First-principles data

Se<sub>V</sub> in V<sub>2</sub>WO<sub>6</sub> [P4<sub>2</sub>/mnm, No. 136] (1-in-8 replacement) was studied in DFT (r2SCAN), where its electronic density of states near the Fermi level (within about 0.4 eV) equals 0.262 states/eV per atom, its DOS spin polarization near E<sub>F</sub> equals 94.42 %, its net spin magnetization integrated over the cell equals 15 μ_B and its largest on-site spin moment equals 1.685 μ_B.
Within DFT (r2SCAN), Ta<sub>Al</sub> in Al (Ta doping level: 1.85%) (remark: doubtful: the k-mesh, or the interpolation on it, may be too coarse) is found to have a doped-site bond distance d<sub>avg</sub>, averaged over the 12 nearest neighbours of 2.806 Å.
Within TASK, Mg<sub>2</sub>C(110) [Fm-3m, No. 225] (thickness t = 15.3 Å) is found to have a computed E<sub>gap</sub> of 1.31 eV.
Within AM05, the (0001) surface of VPt3 [P63/mmc] (8.9 Å film) is found to have an electron work function of 5.27 eV.
The (0001) surface of AmCl3 [P63/m] (4.1 Å film) was studied in LDA+U, where its ionization potential equals 7.56 eV.
IrYSi<sub>3</sub>(100) [I4mm, No. 107] (thickness t = 8.3 Å) was studied in MS-PBEl, where its electronic density of states near the Fermi level (within about 0.2 eV) equals 0.384 states/eV per atom.
Within hybrid DFT (HSE06), the (010) surface of ReFeP [Pnma] (3.7 Å film) is found to have a net magnetic moment μ of 1.26 μB/atom.
Within hybrid DFT (HSE06), Os<sub>2</sub>B<sub>3</sub> [P6<sub>3</sub>/mmc, No. 194] (remark: doubtful: it includes the strain energy of another functional's geometry) is found to have an enthalpy of formation of -0.32 eV atom⁻¹.
Neutral V<sub>Pt</sub> (next to 8 Pt and 4 W) in NiPt<sub>6</sub>W [P4/mmm, No. 123] (supercell size: 32 atoms) was studied in HISS, where its electronic density of states near the Fermi level (within about 0.4 eV) equals 0.368 states/eV per atom, its DOS spin polarization near E<sub>F</sub> equals -32.07 % and its largest on-site spin moment equals 0.992 μ_B.
Within PBEsol+SOC, neutral H<sub>i</sub> in ZnFr<sub>2</sub>Te<sub>2</sub> [C2/c, No. 15] (supercell size: 30 atoms) is found to have a net spin magnetization integrated over the cell of 0.965 μ_B and a magnitude of the largest atomic orbital magnetic moment of 0.007 μ_B.
Zn<sub>2</sub>Ni<sub>6</sub>C [P4/mmm, No. 123] was studied in DFT (PBEsol), where its electronic density of states near the Fermi level (within about 0.4 eV) equals 0.619 states/eV per atom.
Cu<sub>Pd</sub> in Pd<sub>2</sub>Ta [Immm, No. 71] (1-in-18 replacement) was studied in DFT (PBEsol), where its substitutional energy equals 0.74 eV.